First-principles data

Q: What does r²SCAN with HSE06's shift give for amorphous Ge30Sb10Se60 (remark: a learned potential made the glass; this method failed a lab check: Tauc gap, between like materials)?
A: The calculated Tauc gap is 1.344 eV.